First-principles data

pristine Ir(111), surface Ir atom (bonded to 9 Ir, and to C of the adsorbate; 0.1 Å above the adsorbate-free surface's top heavy atom; one of 3 alike) beside the adsorbed product of the step Pt(MeCp)Me3 → C9H15Pt* + H* (Pt(MeCp)Me3 dissociates at a C-H bond of the ring's methyl), surface coverage 0.98 nm⁻² by r2SCAN ΔSCF on r2SCAN+rVV10 geometries (remark: its lab check passed, but had no case like this; the product may have lower forms) -> BE(Ir 4f7/2) relative to the Fermi edge with single-line experimental calibration 60.55 eV, Ir 4f7/2 relative binding energy (substrate line set to zero) -0.26 eV, Ir 4f7/2 CLS in the initial-state approximation, relative to the substrate peak -0.37 eV, Ir 4f7/2 core-level shift from the substrate line (final-state part only) 0.11 eV
the reaction Ru(C2H5)Cp(CO)2(g) + 19 O3(g) → Ru(s) + 7 CO2(g) + 2 CO(g) + 19 O2(g) + 5 H2O(g) by ωB97M-V with measured sublimation enthalpies (remark: this method missed its lab check) -> enthalpy change of the reaction at 298 K -76.62 eV
Cl on O's site in amorphous InGaZnO4 of low density (5.53 g/cm³), at an O site originally bonded to Ga at 1.87 Å, In at 2.11 Å, In at 2.24 Å, In at 2.42 Å by HSE (remark: a learned potential made the glass; not checked against measurements; one site in one model; includes a lasting rearrangement of the glass) -> transition level (+1/-1) below Ec -0.52 eV
ZnO (P63mc) with Ti on 6.25% of the Zn sites (2.6×10²¹ cm⁻³), periodic array of neutral dopants, at the undoped r2SCAN lattice, no spin-orbit coupling by HSE06 on r2SCAN geometries (remark: this method missed its lab check) -> calculated host band gap change from the same number of free electrons alone (jellium countercharge, no dopant atoms) -0.273 eV, absorption-edge blueshift for the pristine host with as many added electrons and a uniform compensating background 1.819 eV, optical effective mass of the undoped host with the same number of electrons added in a jellium background 0.531 m₀, unscreened plasma energy Ep of the undoped host with an equal conduction-electron density on a uniform positive background 2.62 eV
an adlayer of NiCp on Ni-terminated δ-Ni2Si(100) (axes b < a < c), 1.05 nm² cell by rev-vdW-DF2 (remark: not checked against measurements) -> adlayer formation energy per adsorbate at 1.0/nm², with bulk Ni, gaseous CH4 and gaseous H2 as reference states 4.21 eV, adlayer formation energy per adsorbate at 1.9/nm², with bulk Ni, gaseous CH4 and gaseous H2 as reference states 4.23 eV, adlayer formation energy per adsorbate at 3.8/nm², with bulk Ni, gaseous CH4 and gaseous H2 as reference states 4.98 eV
interstitial H2O (molecular or as 2 OH) in a-In-Ga-Zn-O with In:Ga:Zn = 1:2:1, averaged over sites lining the voids by DD-PBE0 (remark: a learned potential made the glass; not checked against measurements, and a related check on crystals missed) -> ΔE(molecule → 2 OH) -0.53 eV
MoP (space group #187), unsupported (10-10) film with a thickness of 0.84 nm, made, 6 atomic layers thick, inequivalent surfaces, P termination on top, current in the [1-210] direction at 300 K by RPBE on rescaled r2SCAN geometries (remark: not checked against measurements) -> width-normalised ballistic conductance for a chemical potential shift of -0.2 eV 7.03 G₀/nm, width-normalised ballistic conductance for a chemical potential shift of -0.1 eV 7.44 G₀/nm, width-normalised ballistic conductance for a chemical potential shift of +0.1 eV 7.97 G₀/nm, width-normalised ballistic conductance for a chemical potential shift of +0.2 eV 6.65 G₀/nm
bare Mo(110) surface relative to amorphous SiO2 with 4.1 OH nm⁻², initial uptake of tricarbonyl(trimethylenemethane)ruthenium after the inhibitor 3-hexyne (100 Pa; a layer with a one-molecule gap in each cell wherever it stays), precursor pressure of 10 Pa by transition-state theory on optB88-vdW//r2SCAN+rVV10 (no better than guessing on published processes) (remark: r2SCAN+rVV10 missed its lab check on sticking probabilities; first steps on ideal surfaces, not a film's selectivity; one patch of a glass that a learned potential made; the limits are for a further step that takes 1 s or no time; the reference surface relaxed to a lower form; the slab has a lower form; this approach missed its lab check on selectivity; uptake on Mo(110) is rough) -> lower limit of log10 r_uptake(Mo(110)) − log10 r_uptake(SiO2) at 150 °C 1.7, lower limit of log10 r_uptake(Mo(110)) − log10 r_uptake(SiO2) at 250 °C 0.9, lower limit of log10 r_uptake(Mo(110)) − log10 r_uptake(SiO2) at 350 °C 0.6, upper bound of log_10(r_Mo(110)/r_SiO2), r = uptake rate, at 150 °C 4.6, upper bound of log_10(r_Mo(110)/r_SiO2), r = uptake rate, at 250 °C 3.2, upper bound of log_10(r_Mo(110)/r_SiO2), r = uptake rate, at 350 °C 4.5
RuAl (space group Pm-3m), free-standing 0.42 nm thick (110) film, 2 atomic layers, 300 K, current along [1-10] by RPBE on rescaled r2SCAN geometries (remark: not checked against measurements) -> G_ball/W 5.74 G₀/nm, area-normalized ballistic conductance 1.04 ×10¹⁵ S/m², per-area ballistic conductance ratio (G/A)/(G/A)_bulk 0.784, electrical conductivity normalized to the bulk value for the same constant relaxation time 0.653
gaseous SOI2, name: diiodooxosulfur by ωB97X-D3(BJ) -> Hirshfeld charge q(S) 0.31 e, Hirshfeld charge q(O) -0.27 e, net charge on each I atom from Hirshfeld population analysis -0.02 e
free pair of neutral technetium and tungsten atoms, lowest-lying state found, measured from the free-atom dissociation limit by scalar-relativistic LDA (remark: not checked against measurements) -> interaction energy ΔE_int at 0.35 Å 10580.9 eV, interaction energy ΔE_int at 0.4 Å 7238.5 eV, interaction energy ΔE_int at 0.45 Å 5045.8 eV, interaction energy ΔE_int at 0.5 Å 3545.8 eV, interaction energy ΔE_int at 0.6 Å 1877.6 eV, interaction energy ΔE_int at 0.7 Å 1066.8 eV
an O vacancy near the interface of amorphous HfO2 on amorphous In3GaZn2O8, 2.9 Å into the amorphous In3GaZn2O8 from interface 1, total charge +2, reaction: H in the O vacancy + H on a nearby anion → the vacancy + H2 by HSE06 + transition-state theory with a kT/h prefactor (remark: one path at one site in one model; not checked against measurements) -> log10 of the forward rate constant (s⁻¹) from the ZPE-corrected barrier at 125 °C 4.3, log10 of the forward rate constant (s⁻¹) from the ZPE-corrected barrier at 400 °C 8.0, log10 of the reverse-reaction rate per second with zero-point vibrational energy correction, 125 °C 7.7, log10 of the reverse-reaction rate per second with zero-point vibrational energy correction, 400 °C 10.1
MoSi2 (space group #139), unsupported (110) film with a thickness of 1.81 nm, made, 8 atomic layers thick, top surface covered by an ordered fluorine overlayer at 5.6 atoms nm⁻² by r²SCAN -> density of states at the Fermi energy per conductor atom 0.260 states/(eV atom)
aqueous cleavage of the Si-O bond of Si(CH2Cl)(OH)2-OSiH3 (a cluster model of a low-k film or a silane's monolayer) by water, pure water, 3 explicit water molecules added, via the associative pathway by ωB97M-V/SMD//B3LYP-D4 (remark: this method missed its lab check) -> reactant-complex free energy at 25 °C, referenced to the free reactants 11.3 kJ mol⁻¹, ΔG for forming the first intermediate, an adduct, from the separate reactants at 25 °C 92.2 kJ mol⁻¹, Gibbs free energy of the second intermediate (adduct) relative to the separated reactants at 25 °C 78.5 kJ mol⁻¹, Gibbs free energy of the product complex relative to the separated reactants at 25 °C 25.5 kJ mol⁻¹
α-Al2O3, Mg_{Al}–V_{O} complex, charge +1, atom: Al with 5 O at 1.78 to 1.94 Å, 2.2 Å from the defect by PBEsol ΔSCF on r2SCAN geometries (remark: such values missed their lab check, which had only other elements) -> Al 2p core-level shift (CLS) referenced to the ideal bulk crystal 0.71 eV
bare NiSi (010) substrate (Pnma axes, b < a, c), S atom (bonded to O and 2 Cl, and to Si of the surface) of intact adsorbed SOCl2, surface coverage 0.89 nm⁻² by r2SCAN ΔSCF on r2SCAN+rVV10 geometries (remark: not checked against measurements; the thin slab distorts; the surface is metastable, as it has a lower form; at best metastable, as a reacted form is lower) -> ΔBE(S 2p3/2) vs. S bonded to O and 2 Cl in SOCl2(g) (adsorbate-free surface work function added) -5.64 eV, initial-state part of the S 2p3/2 shift (relative to S bonded to O and 2 Cl in gaseous SOCl2, after adding the adsorbate-free surface's work function) -1.35 eV, final-state (screening) part of the S 2p3/2 shift (relative to S bonded to O and 2 Cl in gaseous SOCl2, after adding the adsorbate-free surface's work function) -4.29 eV